DFT results

HSE06 gives N on Se's site in MgHg2Se3 in Imm2 (site 2b at 0 0.5 0.27) (remark: further charges may be stable) a (3+/2+) charge transition level above the VBM of 0.06 eV, a (3+/2+) charge transition level below the CBM of 0.91 eV, a (2+/-) charge transition level above the VBM of 0.31 eV and a (2+/-) charge transition level below the CBM of 0.66 eV.

r2SCAN+rVV10 gives monoclinic Y2Br5 in P21/m, No. 11 an exfoliation energy of 14.5 meV/Å², an energy per atom required to isolate a layer from the bulk of 62 meV/atom, an IE (monolayer) of 4.49 eV and an electron affinity (EA) of a single layer of 3.77 eV.

r²SCAN predicts that a (10-10)-oriented hexagonal La3BeAlS7 surface in P63, No. 173 (outermost layer a half layer of Al, subsurface S) has a mean in-plane tensile surface stress of 0.0 N/m.

r2SCAN+rVV10 with HSE06 band edges gives an antimony interstitial in orthorhombic Ba2ZnSb2 in Ibam, No. 72 (at the defect's most favorable μ limit) a formation energy at the VBM for charge state +1 of 1.32 eV.

r2SCAN with HSE06 band edges gives Ca on Cs's site in Cs2SO4 in Pnma (site 4c at 0.33 0.25 0.91) (remark: further charges may be stable) a (+/0) charge transition level above the VBM of 5.22 eV and a donor ionization energy (+/0) of 1.80 eV.

r2SCAN+rVV10 gives a (11-1)-oriented triclinic C6H8Ag2N4O6S surface in P-1, No. 2 (outermost layer H (out of AgCHO), subsurface HO (out of HO2), a half layer of H, CNO, a half layer of H, O (out of HO2), AgH, CH2N2SO, C, AgCO (out of AgCHO) and H) a vertical relaxation of surface hydrogen (negative towards the centre of the slab) of -0.37 Å.

r2SCAN+rVV10 with HSE06 band edges gives magnesium substituting for indium in tetragonal AgIn2AsS2 in I-4m2, No. 119 an acceptor ionization energy (0/-) of 0.06 eV and a (0/-) charge transition level below the CBM of 0.74 eV.

r2SCAN+rVV10 with HSE06 band edges predicts that an aluminum interstitial in cubic GaAl3Sb4 in P-43m, No. 215 (remark: further charges may be stable) has a number of unpaired spins in charge state +2 of 1 and a number of unpaired spins in charge state +1 of 0.00.